CoNi2Al4 (space group R-3m), Cu replacing Ni, sublattice concentration 1/8 | r²SCAN | substitution energy: 0.98 eV
Y3Ag2Al7 (space group R-3m) | GGA-PBEsol | energy of formation: -0.49 eV/atom